* cubic Y2O3 (Ia-3), Zn on Y's site, on the 24d site with 6 O neighbours at a mean 2.28 Å: DFT (r2SCAN) (remark: this charge state isn't settled) nearest-neighbour Zn–O distance, charge state +3 1.96 Å, zinc displacement from the lattice site in the +3 charge state 0.64 Å
* Mg at the coincidence interface of Mo(110) with Al-terminated α-Al2O3(0001), most stable site, one solute atom per 0.77 nm², matched at 11:4 surface cells, rotated by 7.1°, Al2O3 strained by 2.4% and -3.9%: DFT (r2SCAN) (remark: an idealized interface, with no sites tried inside the Al2O3) smallest Mg-O spacing around the Mg solute 1.92 Å, net Bader charge of the Mg solute 1.67 e, V_Vor(Mg solute) 13.9 Å^3
* scission of surface-bound SiF(CH3)2 into surface-bound SiFCH3 and CH3 on Ru(0001): RPBE//rev-vdW-DF2 activation energy (E_a) relative to the adsorbed reactant state 0.25 eV
* bare Mo(110) versus 4H-SiC(0001), with one OH on each top Si atom, initial uptake of MoCl5 after the inhibitor (dimethylamino)trimethylsilane (100 Pa; a layer with a one-molecule gap in each cell wherever it stays), under 10 Pa of precursor: transition-state theory on r2SCAN+rVV10 (no better than guessing on published processes) (remark: this method missed its lab check on sticking probabilities; first steps on ideal surfaces, not a film's selectivity; this approach missed its lab check on selectivity; uptake on Mo(110) may be too high; uptake on hydroxylated SiC may be too high) log10(rate on Mo(110) / rate on hydroxylated SiC) at 250 °C 8.4, log10(rate on Mo(110) / rate on hydroxylated SiC) at 400 °C 7.9, log10(rate on Mo(110) / rate on hydroxylated SiC) at 550 °C 7.6
* the reaction Co(CO)* → Co* + CO* on Al/Co-terminated CoAl(110): RPBE//rev-vdW-DF2 (remark: this method puts whole depositions too far uphill; may include the slab's own magnetism; the program warned about an electronic state) ΔE_r (each adsorbed species calculated separately) -0.60 eV
* Ta at the coincidence interface of Ru(0001) with Ta-terminated WC-type TaN(0001), one impurity atom per 1.01 nm², near-coincidence match of 16:13 surface cells, in-plane rotation 13.9°, misfit accommodated by straining TaN 2.2% and 2.2%: DFT (PBEsol) (remark: the same calculation in r2SCAN missed its lab check; an idealized interface, with no sites tried inside the TaN; the conductor would break within itself first) Rice-Wang change in work of separation per solute atom, solute on the Ru fracture surface (negative if embrittling) -0.27 eV
* the gas-phase ion-pair formation e⁻ + RhH → Rh⁺ + H⁻ + e⁻: CCSD(T)//ωB97X-D3(BJ) (remark: not checked against measurements; an atom's spin-orbit lowering may be too small) reaction threshold energy from thermochemistry at 0 K 9.60 eV
* reaction ScCp3(g) + 63/5 Al(CH3)2Cl(g) → Al3Sc(s) + 33/10 AlCp(g) + 63/10 Al(CH3)Cl2(g) + 3/2 H2(g) + 87/5 CH3(g): RPBE//rev-vdW-DF2 (remark: this method missed its lab check, putting depositions too far uphill) ΔE_el for the reaction 34.16 eV, Gibbs reaction energy at 200 °C, all gases at 1 bar each 23.28 eV, Gibbs reaction energy at 300 °C, all gases at 1 bar each 21.41 eV, Gibbs reaction energy at 400 °C, all gases at 1 bar each 19.56 eV
* gaseous IrOBr2, name: dibromooxoiridium: B2GP-PLYP-D3(BJ)//ωB97X-D3(BJ) (remark: not checked against measurements) adiabatic IE 9.04 eV, vertical electron affinity (VEA) 2.30 eV, EA_ad 2.72 eV
* the reaction Ru(s) + SiH4(g) → RuSi(s) + 2 H2(g): RPBE//rev-vdW-DF2 (remark: not checked against measurements) ΔE_el for the reaction -1.21 eV, Gibbs reaction energy at 200 °C, all gases at 1 bar each -1.73 eV, Gibbs reaction energy at 300 °C, all gases at 1 bar each -1.83 eV, Gibbs reaction energy at 400 °C, all gases at 1 bar each -1.93 eV
* PF3* → PF2* + F* on Al/Ir-terminated IrAl(110): RPBE//rev-vdW-DF2 (remark: not checked against measurements) ΔE_r (each adsorbed species calculated separately) -0.12 eV
* twin boundary on the (22-43) plane of WC-type TaN: r2SCAN + Landauer transport (remark: this method missed its lab check on pure metals' clean boundaries; sensitive to the cell, as the crystal has few channels) resistance-area product 231 fΩ m², mean electron reflectance 87.8 %, Landauer–Büttiker conductance per unit area 0.003801 ×10¹⁵ S/m²
* one strontium atom on an unsupported 1H-phase TaS2 monolayer with one sulfur vacancy on the upper side: rev-vdW-DF2 (remark: the same calculation in r2SCAN+rVV10 missed its lab check; a site away from the opening is lower) E_bind at the most favourable binding site, free-atom reference, positive when bound 4.15 eV, lowest-energy-site energy with respect to bulk strontium -2.57 eV, energy of the most strongly bound site measured from the adatom state on the pristine sheet 0.59 eV
* amorphous Si3N4 with 4.3 NH2 and 4.3 NH per nm², reaction Ru(chd)(CO)3 → Ru(chd)(CO)2* + CO (Ru(chd)(CO)3 = tricarbonyl(1,3-cyclohexadiene)ruthenium) at a full inhibitor layer of acetylacetone (enol) (bound by Hacac + NH2* → C5H7O2* + NH3; 3.4 per nm²), less one molecule per cell,, 1.16 nm² cell, gas at 10 Pa: transition-state theory on ωB97M-V//r2SCAN+rVV10 (remark: not checked against measurements; a lower path may exist; from a constrained structure, not a true saddle; its edge-sharing tetrahedra may be unusually reactive; one patch of a glass that a learned potential made; the slab has a lower form; with estimated vibrations) log k (base 10, k in s⁻¹) for the surface reaction from the adsorbed state at 250 °C -6.8
* amorphous InGaZnO4 (cooled at 3 K/ps), O atom (bonded to 2 In and 1 Ga; 2.73 Å from the defect) at an O vacancy holding one H (charge +1; as H on metal; the missing O was bonded to 1 In and 2 Ga; nearest metals Ga at 1.5 Å, Ga at 2.0 Å, In at 2.5 Å, In at 3.2 Å and Ga at 3.6 Å): DFT (r2SCAN) (remark: such values missed their lab check; a learned potential made the glass; includes a lasting rearrangement of the glass) ¹⁷O quadrupole coupling constant (C_Q) 5.27 MHz, asymmetry parameter of the nuclear quadrupole interaction 0.70
* alpha-Al2O3, Ge-vacancy pair (Ge_Al–V_O), charge -2, spin 1/2, about C1 symmetry, nucleus: Al with 5 O at 1.84 to 2.03 Å, 2.68 Å from the atom with the most spin: r2SCAN on HSE06 geometries e²qQ/h of ²⁷Al -4.47 MHz, spin-up minus spin-down electron count in the atom's Voronoi cell 0.058 electrons
* splitting of an adsorbed CF species into atomic C and atomic F, both adsorbed on Co(0001): optB88-vdW//rev-vdW-DF2 (remark: not checked against measurements) ΔE_r (each adsorbed species calculated separately) -0.25 eV
* gas-phase reaction V(NMe2)4 + HF → VF(NMe2)3 + HNMe2: r2SCAN-D4//PBE0-D3(BJ) (remark: not checked against measurements; the reactants first form a complex; the barrier from the reactants' complex may be much higher) enthalpy of activation, ΔH‡, at T = 298 K for a single step, with separated reactants as the zero of enthalpy -46.9 kJ mol⁻¹
* gas-phase reaction Zn(OEt)2 → Zn(OEt) + OEt: PBE0-D3(BJ) (remark: not checked against measurements) reaction enthalpy for bond cleavage at 298 K 326.2 kJ mol⁻¹, ΔS of reaction at T = 298 K and p = 1 bar 190 J/(mol K)
* monoclinic HfO2 (P21/c, #14), P substituting for O (P_O), charge +2, spin 1/2, on the O site with 3 Hf at a mean 2.08 Å, about C1 symmetry, nucleus: Hf with 6 O at 2.03 to 2.27 Å and 1 P at 2.82 Å, 2.82 Å from the atom with the most spin: r2SCAN on HSE06 geometries (remark: this charge is never the stable one) spin-up minus spin-down electron count in the atom's Voronoi cell 0.080 electrons
* bare W(110) substrate, ordered monolayer of the thiol C6H6S (R-SH → RS* + ½ H2, R = phenyl): BEEF-vdW on rev-vdW-DF2 geometries (remark: this kind of calculation missed its lab check) molecular areal density of lowest energy per molecule (candidates 3.54, 4.04 and 4.72) 4.04 molecules/nm²
* amorphous In-Ga-Zn-O (In:Ga:Zn = 1:3:2), mean spectrum of 8 random O atoms, defect-free, melt-quenched sample 3, broadened by 1 eV, energy scale aligned to the experimental peak of ZnO: r2SCAN with a full core hole (remark: not checked against measurements; a learned potential made the glass) σ_peak (O K-edge absorption, 1st of 3 peaks) 0.95 Mb, σ_abs at O K-edge peak 2 of 3 0.74 Mb, O K-edge XAS peak height (absolute cross section, 3rd of 3 peaks) 0.66 Mb
* single Cu adatom on Ir-substituted Mo(110) (Ir in 1/4 of the top layer): transition-state theory on RPBE with r2SCAN+rVV10's prefactor (remark: not checked against measurements; the added element's arrangement is assumed) jump rate per path along the easiest diffusion direction at 25 °C 3.6e+06 s⁻¹, jump rate per path along the easiest diffusion direction at 100 °C 5.2e+07 s⁻¹, jump rate per path along the easiest diffusion direction at 250 °C 1.1e+09 s⁻¹, jump rate per path along the easiest diffusion direction at 400 °C 6e+09 s⁻¹
* amorphous In-Ga-Zn oxide (In:Ga:Zn = 2:3:1), In atom (bonded to 4 O at 2.05 to 2.14 Å), defect-free, quenched sample 1: r2SCAN with semicore states (remark: such values missed their lab check, which had only other elements; a learned potential made the glass; the sign means little, as η is near 1) ¹¹⁵In NMR quadrupolar coupling parameter C_Q -224 MHz
* CHD* on Rh(211), chd: 1,3-cyclohexadiene: detailed balance with unit sticking on optB88-vdW//rev-vdW-DF2 (remark: the same calculation in rev-vdW-DF2 missed its lab check on binding energies) log10 of the rate constant for desorption in s⁻¹ at 200 °C -12.4, log10 of the rate constant for desorption in s⁻¹ at 300 °C -7.2, log10 of the rate constant for desorption in s⁻¹ at 400 °C -3.5
* adsorbed CH2 on the aluminum-terminated (100) surface of RuAl already bearing 5.6 CH3 per square nanometer, periodic surface cell of 1.07 square nanometres: rev-vdW-DF2 (remark: this method missed its lab check on clean surfaces) formation energy relative to CH4(g) and H2(g) 1.43 eV, coverage-induced change in adsorption energy from the clean surface (positive if weaker) 0.35 eV
* insertion TiBr4(g) + SiCl2(g) → Ti(SiBrCl2)Br3(g): ωB97M-V//ωB97X-D3(BJ) transmission coefficient κ (Eckart tunneling, highest TS, 100 °C) 1, transmission coefficient κ (Eckart tunneling, highest TS, 200 °C) 1, transmission coefficient κ (Eckart tunneling, highest TS, 300 °C) 1, transmission coefficient κ (Eckart tunneling, highest TS, 400 °C) 1
* Si0.5Ge0.5(100), with OH on each dimer's Si and H on its Ge, on alternate sides of the row, aniline adsorbed, 1.22 nm² cell: r2SCAN+rVV10 (remark: one random arrangement of the alloy) change in the cell's dipole moment on adsorption (positive if its positive end points outward) 0.13 e Å, zero-point vibrational energy correction to E_ads 0.06 eV, entropy of adsorption in the harmonic approximation at 250 °C and 1 bar -180 J/(mol K)
* GeNi2P (Pbcm, #57), r²SCAN geometry, cell setting with c < b < a: r2SCAN + Boltzmann transport with a constant mean free path (remark: not checked against measurements) transverse orbital magnetoresistance Δρ/ρ at Bλ = 100 T nm (averaged over three axes) 4.6 %, transverse orbital magnetoresistance Δρ/ρ at Bλ = 1000 T nm (averaged over three axes) 82 %, orbital Δρ/ρ (B ∥ I, three-axis average, Bℓ = 100 T nm) 2.5 %, orbital Δρ/ρ (B ∥ I, three-axis average, Bℓ = 1000 T nm) 31 %
* reaction Al(CH3CH(CH2)CH3)3F* + TiF3* → Al(CH3CH(CH2)CH3)2F* + Ti(CH3CH(CH2)CH3)F3* on Al-terminated γ-TiAl(110): harmonic transition-state theory on optB88-vdW//rev-vdW-DF2 (remark: the same calculation in rev-vdW-DF2 missed its lab check on barriers) log10(k_f/s⁻¹) at 200 °C, per site at unit coverages 8.4, log10(k_f/s⁻¹) at 300 °C, per site at unit coverages 9.1, log10(k_f/s⁻¹) at 400 °C, per site at unit coverages 9.6, log₁₀(k_−1/s⁻¹), reverse step, per site with θ = 1 for each reacting adsorbate, T = 300 °C 4.6
* C (Fd-3m, #227), substitutional Sb atom (Sb_C), defects of charge +1, ignoring scattering from mobile carriers: r2SCAN + T-matrix and Boltzmann transport (remark: this method missed its lab check on dopants that give free carriers) lattice thermal conductivity at 300 K for a defect concentration of 1 × 10¹⁷ cm⁻³ 2310 W/mK, phonon thermal conductivity at 300 K and a defect density of 1 × 10¹⁸ cm⁻³ 2120 W/mK, phonon thermal conductivity at 300 K and a defect density of 1 × 10¹⁹ cm⁻³ 1420 W/mK, 300 K lattice thermal conductivity at a defect density of 1E20 cm-3 457 W/mK
* gas-phase dissociative electron attachment e⁻ + InMe(Me-amd) → InMe + Me-amd⁻, Me-amd: N,N'-dimethylacetamidinato: ωB97M-V//ωB97X-D3(BJ) (remark: not checked against measurements) reaction threshold energy from thermochemistry at 0 K 0.25 eV